an oxygen adlayer on a Ni(111) slab at +2% strain with the second metal layer replaced by Cu was studied in BEEF-vdW (Quantum ESPRESSO, free layers: 2, k points: 12, layers: 4), where its adsorption energy of oxygen at a coverage of 1/4 ML equals -2.46 eV.
a Σ5(310) grain boundary in Mo with C in hole 1, in a 2-fold cell was studied in r²SCAN (CP2K, on a learned potential's structure, mesh ang: 28, transmission mesh ang: 130), where its RA product equals 0.975 fΩ m².
Within r2SCAN, a (21-30) grain boundary in ruthenium with interstitial oxygen at both site 1 and site 2 is found to have a grain boundary segregation energy per defect of -2.09 eV, a grain boundary excess energy of -0.32 J/m^2, a GB expansion e_GB of 0.560 Å and a RA product of 0.748 fΩ m².
Within LDA (VASP, on a learned potential's structure, mesh ang: 32), a Σ11(113) grain boundary in Ir with O in hole 3 is found to have a grain boundary segregation energy per defect of -1.07 eV.
Within HSE06 (our DFT code, free layers: 3, k points: 12, layers: 6, vacuum ang: 18), oxygen on Rh_ML/Ru/Os(0001) is found to have an adsorption energy of oxygen at a coverage of 1/4 ML of -2.00 eV and a work function shift at 1/4 ML coverage of 0.61 eV.
F hopping along Si³⁺-O-Si⁴⁺ at a Si(110)/SiO2 interface, model C (across 6: Si-O-Si 133°) with charge -1 was studied in PET-MAD (a learned potential), where its migration barrier height ΔE_m equals 1.78 eV.
substitutional Sb on Si site 4 of plane 2, with 4 Si nearest neighbors, in sample 2 of an amorphous Mo0.33Si0.67 contact to Si was studied in r2SCAN, where its dopant-induced volume change ΔV equals 9.49 Å3, its energy left over after taking out the dopant atom equals 0.020 eV and its absolute value of the volume change that persists after the dopant is removed equals 0.17 Å3.
Within the mean of r²SCAN and BEEF-vdW, oxygen adsorbed on W(110) after dosing 30 L O2 at 400 K is found to have a differential O adsorption energy at the final coverage of -3.76 eV and an average O adsorption energy of -3.95 eV.
an O adlayer on a monolayer Ir film on Cu(111) under an imposed strain of +6% was studied in BEEF-vdW (VASP, free layers: 3, k points: 12, layers: 6, spin orbit: False), where its adsorption energy of oxygen at a coverage of 1/4 ML equals -1.95 eV and its O–surface stretching frequency at 1/4 ML equals 513 1/cm.
the Si(110)/SiO2 interface (model C) with an atom of phosphorus migrating along Si³⁺–O–Si⁴⁺ (bridge 5, bridging angle 132°) was studied in r²SCAN (VASP, relaxed, arrangements: 3), where its E_f (relative to the atom in c-Si) equals 2.46 eV.
C in a void of the film (site 2, with 1 Ti as neighbours) at a contact of amorphous Ti0.33(Si,Ge)0.67 on Si0.5Ge0.5, sample 4 was studied in HSE06 with spin–orbit coupling, where its energy change on segregation from the bulk equals -0.75 eV and its change in electron Schottky barrier height equals 0.059 eV.
an O adlayer on a monolayer Ru film on Ir(111) under an imposed strain of +7.5% was studied in the mean of r²SCAN and BEEF-vdW, where its adsorption energy of oxygen at a coverage of 1/4 ML equals -3.37 eV, its differential O adsorption energy from 1/4 to 1/2 ML equals -2.59 eV, its work function shift at 1/4 ML coverage equals 0.27 eV, its O–surface stretching frequency at 1/4 ML equals 411 1/cm and its energy cost of switching the first and second atomic layers with O on the surface equals 0.18 eV per atom.
Within PET-MAD (a learned potential), O hopping along Si³⁺-AlH(for O)-Ge(for Si⁴⁺) at a Si(110)/SiO2 interface, model C (across 12: Si-O-Si 136°) is found to have a site energy difference (final site minus initial site) of -0.520 eV.
sample 1 of silicon contacted by amorphous Co0.50Si0.50 with the Si atom at site 4 of plane 2 (adjacent to 2 Co and 3 Si) replaced by Ga was studied in HSE06 (our DFT code, unrelaxed, k points: 2), where its energy change on segregation from the bulk equals -0.78 eV and its change in electron Schottky barrier height equals 0.01 eV.
Within r²SCAN (VASP, unrelaxed), substitutional Se on Ge site 3 (4 Ti and 3 Si neighbors) in the amorphous Ti0.50(Si,Ge)0.50 contact film on Si0.5Ge0.5 (wide sample 3) is found to have an energy change on segregation from the bulk of -1.49 eV and a change in electron Schottky barrier height of -0.026 eV.
a Σ3(111) grain boundary in Mo with O at interstitial site 1 and C at interstitial site 3 was studied in r2SCAN, where its GB expansion e_GB equals 0.868 Å and its RA product equals 1.868 fΩ m².